Simulation summary

[HSE06] HfTiN₂ in Pmma (remark: doubtful: it includes the strain energy of another functional's geometry): E_f = -1.70 eV per atom
[rVV10] BeZnI4 in I222: E_f = -0.86 eV per atom
[r2SCAN+SOC] HfZn₅ in Cmmm: E_f = -0.13 eV per atom
[MS2] beta-cuprous mercuric iodide (remark: doubtful: it includes the strain energy of another functional's geometry): E_f = -0.26 eV per atom
[LDA] CdB₂SiO₆ in R3̄ (remark: doubtful: it includes the strain energy of another functional's geometry): E_f = -2.61 eV per atom
[LDA] W2SiGe in Cmmm (remark: doubtful: it includes the strain energy of another functional's geometry): E_f = 0.28 eV per atom
[TPSS] CdGaAsSe in R3m: E_f = -0.43 eV per atom
[rVV10] SnTiSSe₃ in P3m1: E_f = -0.71 eV per atom
[rMS-RPBEl] Ba₄Au₂CuAgAs₄ in Imm2 (remark: doubtful: it includes the strain energy of another functional's geometry): E_f = -0.89 eV per atom
[PBEsol] NiSn₂ in I4/mcm: E_f = -0.20 eV per atom
[PBEsol] MoIrGeSi in P4mm: E_f = -0.21 eV per atom
[r2SCAN+SOC] HfTa₂V₃C₃ in P3m1: E_f = -0.59 eV per atom
[PBEsol] Pb₂Ti₃O₈ in C2/m: E_f = -2.54 eV per atom
[r2SCAN+D3(BJ)] TiPtSSe₃ in Pm: E_f = -0.88 eV per atom
[PBEsol] CsK₂Tl₃I₆ in Cm: E_f = -1.17 eV per atom
[PBEsol] YNi₂Al in P6₃/mmc: E_f = -0.57 eV per atom
[r2SCAN] MoIr4Al3 in P4/mmm: E_f = -0.67 eV per atom
[vdW-DF] RbCuSe in P6̄m2: E_f = -0.79 eV per atom
[MS-PBEl] W8Al3C in P422: E_f = 0.34 eV per atom
[LDA] RbCu₂VS₄ in Ama2 (remark: doubtful: it includes the strain energy of another functional's geometry): E_f = -0.90 eV per atom
[r2SCAN+rVV10] PbGeO₄ in I4₁md: E_f = -1.37 eV per atom
[PBEsol] NaAuAl2Se4 in I-4: E_f = -0.70 eV per atom
[r2SCAN] CsClF6 in R-3: E_f = -1.29 eV per atom
[HSE06] CoPtSi in F4̄3m: E_f = -0.45 eV per atom